Computed values

| Crystal | Space group | Case | Method | Remark | Surface energy [J/m2] | measured |
|---|---|---|---|---|---|---|
| Mg8Ag2In | Imm2 | (010) surface, 21.3 Å film | DFT-LDA | doubtful: it includes the strain energy of another functional's geometry | 0.93 | - |
| Zr2TiN2 (zirconium titanium nitride) | C2/m | (001) surface plane, 11.3 Å thin film | optB88-vdW | doubtful: it includes the strain energy of another functional's geometry | 2.31 | - |
| TaSn2 intermetallic | P6422 | (0001) surface plane, 7.4 Å thin film | DFT (r2SCAN) | - | 1.35 | - |
| La2NiSn4 | Amm2 | (110) surface, 8.0 Å film | DFT (r2SCAN) | - | 1.00 | - |
| Ag8As (silver arsenide) | I4/mmm | (100) surface plane, 8.7 Å thin film | hybrid DFT (HSE06) | doubtful: it includes the strain energy of another functional's geometry | 0.83 | - |
| LiPoO2Br | P21/m | (010) surface, 6.1 Å film | PET-MAD-S 1.6 (machine-learned potential) | - | 0.49 | - |
| (001) ordered Sc0.75In0.25N surface | Pmmn | 12.7 Å thin film | DFT (PBEsol) | - | 1.84 | - |
| (110) wolfram surface | Pm-3n | 11.6 Å thin film | MACE-MPA-0 (machine-learned potential) | - | 3.42 | W (Im-3m): mean surface energy = 2.9 J/m² |
| La3P2 (lanthanum phosphide) | R-3m | (11-20) surface plane, 8.3 Å thin film | SCAN+rVV10 | doubtful: it includes the strain energy of another functional's geometry | 1.08 | - |
| SrSb2 (strontium antimonide) | P21/m | (010) surface plane, 6.5 Å thin film | PET-MAD-S 1.6 (machine-learned potential) | - | 0.64 | - |
| Mg2Cd3SSe4 | R3m | (11-20) surface, 4.2 Å film | DFT (r2SCAN) | - | 0.37 | - |
| MgLaCuGa2 | I-4m2 | (100) surface, 4.3 Å film | hybrid DFT (HSE06) | doubtful: it includes the strain energy of another functional's geometry | 1.10 | - |